| formula | symmetry | case | theory | remark | surface energy σ [J/m2] |
|---|---|---|---|---|---|
| CaRh3Ge2 (calcium rhodium germanide) | Imma | (130) slab | DFT (r2SCAN) | perhaps lowered by a distortion | 1.59 |
| CaSi2Se5(001) | Cmce | - | DFT (r2SCAN) | - | 0.12 |
| Cs5Ge3 | P-4b2 | (110) surface | DFT (r2SCAN) | perhaps lowered by a distortion | 0.14 |
| Hf2Ti6WN9 (hafnium titanium tungsten nitride) | R3m | (01-12) slab | DFT (r2SCAN) | - | 1.44 |
| SrWN2 (strontium tungsten nitride) | P63/mmc | (11-22) slab | DFT (r2SCAN) | - | 0.89 |
| Bi2TeS2(0001) | P321 | - | r²SCAN+rVV10 | - | 0.10 |
| Zr4Ni4SnGe3 (zirconium nickel tin germanide) | P-43m | (210) slab, spin polarization neglected | r²SCAN+rVV10 | may be polar | 2.48 |
| Mg-Pt compound MgPt2 | P-3m1 | (0001) slab | r²SCAN+rVV10 | - | 1.21 |
| nickel monophosphide(710) | Cmc21 | spin polarization neglected | DFT (r2SCAN) | - | 1.12 |
| Ta3WNi2N | Fd-3m | (311) surface, no spin | DFT (PBEsol) | - | 3.27 |
| Cs2HfW2TeO12(12-1) | C2/m | - | DFT (r2SCAN) | - | 0.91 |
| CuBeGaSe3 (copper beryllium gallium selenide) | Cc | (101) slab | r²SCAN+rVV10 | - | 0.61 |
| Zr-Ga-Al compound ZrGa2Al | I4/mmm | (114) slab | DFT (r2SCAN) | - | 1.35 |
| ZnHfO3 (zinc hafnium oxide) | R3c | (11-20) slab | DFT (r2SCAN) | - | 1.56 |
| TaNbC | P3m1 | (01-12) surface | DFT (r2SCAN) | - | 2.93 |
| monoclinic gallium sesquisulfide(010) | - | alternate slab termination | DFT (r2SCAN) | - | 0.52 |
| Bi13O20 | P23 | (110) surface | DFT (r2SCAN) | perhaps lowered by a distortion | 0.51 |
| NiPt2Si6 (nickel platinum silicide) | Immm | (031) slab, spin polarization neglected | DFT (r2SCAN) | - | 0.91 |
| Rb2GeBr4(001) | Pnma | - | DFT (r2SCAN) | - | 0.13 |
| Ag2HgSiSe2S2(20-1) | C2 | - | DFT (r2SCAN) | perhaps lowered by a distortion | 0.31 |
| Sr-Rh-Bi compound SrRh2Bi2 | P4/nmm | (102) slab | r²SCAN+rVV10 | - | 0.95 |
| Pt-In compound Pt2In3 | P-3m1 | (01-11) slab | DFT (r2SCAN) | - | 0.95 |
| Mg5TeSe3S | P21 | (101) surface | DFT (r2SCAN) | - | 0.49 |
| SmNi4Si (samarium nickel silicide) | Cmmm | (041) slab, spin polarization neglected | DFT (r2SCAN) | - | 1.89 |
| K-La-In-Pb compound KLaIn2Pb2 | I4/mmm | (001) slab | r²SCAN+rVV10 | - | 0.35 |
| ZrAl8C7 (zirconium aluminum carbide) | R-3m | (0001) slab | DFT (r2SCAN) | - | 1.20 |
| BaBi2Te4 (barium bismuth telluride) | Pnma | (011) slab | r²SCAN+rVV10 | - | 0.48 |
| Lu2AcS4 (lutetium actinium sulfide) | Cmcm | (131) slab | DFT (r2SCAN) | - | 0.77 |
| lead monoxide(111) | Im-3 | - | DFT (r2SCAN) | - | 0.23 |
| Cs8PdI6 | I4/mmm | (211) surface | r²SCAN+rVV10 | - | 0.22 |
| Ti2Ir2SnTe | I-42d | (103) surface | DFT (r2SCAN) | - | 1.79 |
| Lu4ZrN4 (lutetium zirconium nitride) | C2/m | (31-2) slab | DFT (r2SCAN) | - | 1.34 |